{"compound": "monoclinic ZrO2", "space_group": "P21/c", "system": "C on O's site, charge +3, spin 1/2, on the O site with 3 Zr at a mean 2.09 Å, about C1 symmetry, nucleus: Zr with 7 O at 2.09 to 2.23 Å, 2.92 Å from the atom with the most spin", "method": "HSE06", "⁹¹Zr quadrupole coupling constant CQ [MHz]": 26.7, "EFG asymmetry (Vxx − Vyy)/Vzz": 0.53, "local spin population from Voronoi analysis [electrons]": 0.009, "site-projected net spin of s character (PAW sphere) [electrons]": 0.002, "PAW-sphere p spin population of the atom [electrons]": 0.001, "d-orbital spin population in the atom's PAW sphere [electrons]": 0.005}